Simulation summary

DFT-r2SCAN gives In8Sn3 (space group No. 12) a volume-normalised absorption cross-section of a small spherical particle in water over 400–700 nm of 4.5 μm²/μm³ and a volume-normalised absorption cross-section of a small spherical particle in water over 700–1350 nm of 1.5 μm²/μm³.

DFT-r2SCAN gives La2Ni2Sn (space group No. 15) a volume-normalised absorption cross-section of a small spherical particle in water over 400–700 nm of 15 μm²/μm³ and a volume-normalised absorption cross-section of a small spherical particle in water over 700–1350 nm of 4.8 μm²/μm³.

DFT-r2SCAN gives CaPd12Bi3 (space group P4/mmm) a volume-normalised absorption cross-section of a small spherical particle in water over 400–700 nm of 13 μm²/μm³ and a volume-normalised absorption cross-section of a small spherical particle in water over 700–1350 nm of 3.9 μm²/μm³.

DFT-r2SCAN predicts that SrIr4B4 (space group No. 86) has a volume-normalised absorption cross-section of a small spherical particle in water over 400–700 nm of 12 μm²/μm³ and a volume-normalised absorption cross-section of a small spherical particle in water over 700–1350 nm of 4.7 μm²/μm³.

DFT-r2SCAN gives YFeNiP2 (space group No. 119) a volume-normalised absorption cross-section of a small spherical particle in water over 400–700 nm of 17 μm²/μm³ and a volume-normalised absorption cross-section of a small spherical particle in water over 700–1350 nm of 5.8 μm²/μm³.

DFT-r2SCAN gives SrCaZn2 (space group No. 38) a volume-normalised absorption cross-section of a small spherical particle in water over 400–700 nm of 49 μm²/μm³ and a volume-normalised absorption cross-section of a small spherical particle in water over 700–1350 nm of 4.5 μm²/μm³.

DFT-r2SCAN gives La2Pd3ZnGa4 (space group No. 115) a volume-normalised absorption cross-section of a small spherical particle in water over 400–700 nm of 26 μm²/μm³ and a volume-normalised absorption cross-section of a small spherical particle in water over 700–1350 nm of 5.2 μm²/μm³.

r2SCAN+rVV10 gives RhIn6Sb2 (space group No. 189) a volume-normalised absorption cross-section of a small spherical particle in water over 400–700 nm of 11 μm²/μm³ and a volume-normalised absorption cross-section of a small spherical particle in water over 700–1350 nm of 2.9 μm²/μm³.